Computed values

Crystal  System  Theory  Remark  Result
non-crystalline HfO2 with an areal fluorine density of 6.7 atoms nm⁻²  reaction F* + HfCl4 → Cl* + HfFCl3, 10 Pa gas pressure, 1.19 nm² cell  transition-state theory on optB88-vdW//r2SCAN+rVV10  r2SCAN+rVV10 missed its lab check on sticking probabilities; includes a rearrangement of the surface; one patch of a glass that a learned potential made; the saddle may be that of another motion; the slab has a lower form  Arrhenius Ea of the reaction from the adsorbed state at 250 °C 0.61 eV; log10 of the surface reaction rate constant relative to the adsorbed state, k in s⁻¹, T = 250 °C 6.9; log10 of the forward turnover frequency in s⁻¹ at 250 °C, neglecting the reverse reaction 4.1
amorphous SiO2 surface with an OH density of 4.1 nm⁻²  reaction O-H* + HfCl4 → O-HfCl3* + HCl at a full inhibitor layer of (dimethylamino)dimethyl(3,3,3-trifluoropropyl)silane (bound by SiMe2(C2H4CF3)(NMe2) + H* → SiC5H10F3* + C2H7N; 2.1 per nm²), 10 Pa gas pressure, 1.45 nm² cell  transition-state theory on HSE06-D3(BJ)//r2SCAN+rVV10  not checked against measurements; one patch of a glass that a learned potential made; the slab has a lower form; with estimated vibrations  Arrhenius Ea of the reaction from the adsorbed state at 250 °C 0.90 eV; log10 of the surface reaction rate constant relative to the adsorbed state, k in s⁻¹, T = 250 °C 4.4; log10 of the back-reaction rate constant in s⁻¹ at 250 °C 10.9; log10 of the fraction of impinging molecules that react at 250 °C -6.9
bare Mo(110)  reaction [C4H9S]* + Si(OH)(OtBu)3 → OH* + [C4H9S]Si(OtBu)3 (Si(OH)(OtBu)3 = tris(tert-butoxy)(hydroxy)silane) at a full inhibitor layer of butanethiol (bound by BuSH → C4H9S* + ½ H2; 5.9 per nm²), 1.54 nm² cell, gas at 10 Pa  transition-state theory on rev-vdW-DF2//r2SCAN+rVV10  not checked against measurements; a surface atom is drawn up, over an unknown barrier; an inhibitor lifts off the surface, over an unknown barrier; from a constrained structure, not a true saddle; with estimated vibrations  Arrhenius Ea of the reaction from the adsorbed state at 250 °C 8.88 eV; log10 of the surface reaction rate constant relative to the adsorbed state, k in s⁻¹, T = 250 °C -73.4; log10 of the fraction of impinging molecules that react at 250 °C -88.7
hydroxylated rutile SnO2(110) surface, terminal OH density 4.7 nm⁻² and bridging OH density 4.7 nm⁻²  reaction O-H* + Ru(EtCp)2 → O-Ru(EtCp)* + EtCpH (Ru(EtCp)2 = bis(ethylcyclopentadienyl)ruthenium) at a full inhibitor layer of (dimethylamino)trimethylsilane (bound by SiMe3(NMe2) + H* → SiC3H9* + C2H7N; 2.3 per nm²), 10 Pa gas pressure, 1.29 nm² cell  transition-state theory on optB88-vdW//r2SCAN+rVV10  not checked against measurements; from a constrained structure, not a true saddle; its electronic state is in doubt; sensitive to the slab's thickness; with estimated vibrations  Arrhenius Ea of the reaction from the adsorbed state at 250 °C 5.50 eV; log10 of the surface reaction rate constant relative to the adsorbed state, k in s⁻¹, T = 250 °C -38.6; log10 of the fraction of impinging molecules that react at 250 °C -51.3